First-principles data

SrCaTi4O10 (P1), -1% biaxial strain in the (100) plane by DFT (PBEsol) → strain energy 1.728 meV per atom, ⟨σ∥⟩ (tension positive) -1.901 GPa
RuCoCuAl (No. 99), strained +3% in shear between [001] and [110] by MACE-MPA-0 (machine-learned potential) → strain energy 4.379 meV per atom, shear stress τ 3.746 GPa